amorphous InGaZnO4, In atom (bonded to 5 O at 2.09 to 2.41 Å), defect-free, quenched sample 6
functional: HSE06 on r²SCAN geometries
remark: such values missed their lab check, which had only other elements; a learned potential made the glass
¹¹⁵In C_Q: -252 MHz